Computed values

We ran r2SCAN+rVV10 on titanium niobium tungsten selenide (Ti2Nb7WSe16) in P-6m2, No. 187 and found that its crystallographic density Dx is 6.79 g/cm3, its formation energy with respect to competing phases is 11 meV atom⁻¹, its cohesive energy is 5.28 eV atom⁻¹ and its DOS(EF) is 0.23 per eV per atom.
We ran r²SCAN on Si2CO6 in R-3 and found that its E_f is -2.45 eV atom⁻¹.
When lanthanum scandium antimonide (LaScSb) in I4/mmm, No. 139 is calculated with r2SCAN+rVV10, the E_f is -1.05 eV atom⁻¹.
We ran r²SCAN on calcium yttrium iron phosphide (Ca2YFe6P6) in I4/mmm, No. 139 and found that its crystallographic density Dx is 5.30 g/cm3, its cohesive energy is 4.56 eV atom⁻¹ and its DOS(EF) is 0.393 per eV per atom.
We ran r²SCAN on iron hydride (Fe3H) in P4/nmm, No. 129 and found that its B0 is 171 GPa.
We ran r2SCAN+U on Li2FeF4 in I41/amd and found that its E_f is -2.84 eV atom⁻¹.
When manganese titanium fluoride (MnTiF6) in R-3, No. 148 is calculated with r2SCAN+U, the modulus of rigidity (G) is 21 GPa and the modulus of elasticity is 42 GPa.
We ran r2SCAN+U+rVV10 on lead manganese zirconium oxide (PbMnZrO5) in P42/nmc, No. 137 and found that its highest magnetic moment on any atom is 2.56 μB, its net magnetization is 0.00 T and its FM stabilisation energy against the most favourable competing order is -22 meV per magnetic atom.